Q: What does HSE12s+SOC give for the (11-20) surface of LuPtP [P-6m2] (6.1 Å film)?
A: The workfunction is 4.3 eV.

Q: What does DFT-PBEsol give for Co2AuCuSn4(11-20) [P-3m1, no. 164] (10.1 Å thick film)?
A: The workfunction is 4.6 eV.

Q: What does EV93 give for the (110) surface of LiTaIrAl [F-43m] (6.5 Å film)?
A: The workfunction is 3.4 eV.

Task: estimate the HSE12s result for a (10-10) film of Fe2Ge (about 11 Å thick, with Pt for the outermost Fe) (remark: doubtful).
Answer: workfunction 4.9 eV

Task: estimate the DFT-r2SCAN result for BaIr2(001) [P4332, no. 212] (5.0 Å thick film).
Answer: workfunction 3.1 eV

Q: What does DFT-r2SCAN give for Pu2Pt2In(100) [P4/mbm, no. 127] (7.6 Å thick film) (remark: not the ground state)?
A: The workfunction is 3.1 eV.

Q: What does HSE12s+SOC give for Zr2PdH2(100) [I4/mmm, no. 139] (7.9 Å thick film)?
A: The workfunction is 3.9 eV.

Task: estimate the vdW-DF2 result for the (11-20) surface of MgSc2Pd4Sn [R-3m] (6.8 Å film).
Answer: workfunction 4.3 eV

Q: What does mBEEF give for CoNi2Al2(001) [I4/mmm, no. 139] (7.2 Å thick film)?
A: The workfunction is 4.6 eV.

Task: estimate the optB88-vdW result for the (100) surface of Sc6BiSe3 [P21/m] (10.0 Å film).
Answer: workfunction 3.2 eV

Q: What does DFT-PBEsol give for Ca3IrAl3Si2(10-10) [P-62m, no. 189] (5.9 Å thick film)?
A: The workfunction is 3.3 eV.

Task: estimate the DFT-HSE06 result for a slab model of the (100) surface of BaMgAu2Zn (about 9 Å thick, with silver in place of the outermost gold).
Answer: workfunction 3.3 eV

Q: What does r2SCAN+D3(BJ)-ATM give for CrB-type ScSi(100) (4.0 Å thick film)?
A: The workfunction is 4.1 eV.

Task: estimate the v2-sregTM result for a (001) film of Nb2Cu (about 9 Å thick).
Answer: workfunction 3.8 eV

Task: estimate the BEEF-vdW result for Ir2CoZn(110) [P4mm, no. 99] (7.6 Å thick film).
Answer: workfunction 5.2 eV

Task: estimate the DFT-PBEsol result for LaRh2P2(100) [I4/mmm, no. 139] (8.3 Å thick film).
Answer: workfunction 4.1 eV